When Ir incorporated on the Si sublattice in α-quartz SiO2 (P3_221) (charge +2, spin 1/2, about C2 symmetry, nucleus: O with 2 Si at 1.58 to 1.63 Å, 3.89 Å from the atom with the most spin, mean of 2 alike) is calculated with r2SCAN on HSE06 geometries (remark: in a test radical the isotropic part was over 25% off the all-electron value), the isotropic hyperfine parameter a for ¹⁷O is -0.54 MHz and the uniaxial hyperfine constant b of the oxygen-17 nucleus (A∥ = a + 2b) is -1.13 MHz.